Calculated properties

| compound | symmetry | method | result |
|---|---|---|---|
| cubic Na₃Ga₃Te₂O₁₂ | No. 230 | r2SCAN | formation energy relative to the convex hull 0.0 meV/atom; cohesive energy 4.27 eV atom⁻¹; mass per unit volume 5.09 g cm⁻³; formation energy per atom including spin-orbit coupling -1.747 eV atom⁻¹ |
| triclinic La₂Sb₂O₇ | No. 1 | r2SCAN | Bader volume averaged over La sites 18.8 Å^3; Bader volume averaged over Sb sites 13.8 Å^3; Bader volume averaged over O sites 14.4 Å^3 |